DFT results

| compound | method | energy after the jump minus energy before [eV] | migration energy barrier [eV] |
|---|---|---|---|
| O migrating along the Si⁰–Si³⁺–O path at the Si(111)/SiO2 interface (model E, entry 33, Si–Si = 2.43 Å, Si–O–Si = 131°) | PET-MAD (a learned potential) | 6.56 | 6.67 |
| Sb migration along the Si⁰–Si²⁺–O path at the Si(001)/SiO2 interface (model A, entry 34, Si–Si distance 2.38 Å, Si–O–Si angle 142°) | PET-MAD (a learned potential) | -0.224 | 0.364 |